We ran r2SCAN+U on CoPaF6 (R-3) and found that its electron effective mass m_n* (density of states) is 25 m0, its electron effective density of states (Nc) at 300 K is 3.2e+21 cm^-3, its energy separation to the next conduction band of the same spin is 0.61 eV, its E_CBM(opposite spin) − E_CBM is 0.57 eV, its valence-band density-of-states effective mass is 33 m0 and its hole effective density of states (Nv) at 300 K is 4.8e+21 cm^-3. When C32H20N4 (P-1) is calculated with r2SCAN+rVV10, the electron effective mass m_n* (density of states) is 4.4 m0, the electron effective density of states (Nc) at 300 K is 2.3e+20 cm^-3, the spacing of the two lowest CBs is 0.57 eV, the hole effective mass is 2.2 m0, the valence-band density-of-states effective mass is 3.4 m0 and the hole effective density of states (Nv) at 300 K is 1.6e+20 cm^-3.